* a free-standing (100) film of 8 cation layers cut from tetragonal (P42/nmc) ZrO2, indexed on a 3.6 × 3.6 × 5.2 Å cell, with 4 H2O taken up on each face per 37 Å² cell: LDA on r²SCAN+rVV10 geometries (remark: not checked against measurements) relative energy ΔE taking the bulk m-phase (P21/c) and isolated H2O at 0 K as zero -208.0 meV per cation, parent-crystal ΔE vs. bulk monoclinic (P21/c) 54.7 meV per cation
* a free-standing (111) film of 5 cation layers cut from monoclinic (P21/c) Hf0.5Zr0.5O2, Hf and Zr in alternate planes, with 3 H2O taken up on each face per 49 Å² cell: LDA on r²SCAN+rVV10 geometries (remark: not checked against measurements) relative energy ΔE taking the bulk m-phase (P21/c) and isolated H2O at 0 K as zero -62.8 meV per cation
* a free-standing (-101) film of 8 cation layers cut from monoclinic (P21/c) HfO2, with 1 H2O taken up on each face per 35 Å² cell: one-shot HSE06 on r²SCAN+rVV10 orbitals and geometries (remark: not checked against measurements) relative energy ΔE taking the bulk m-phase (P21/c) and isolated H2O at 0 K as zero 169.9 meV per cation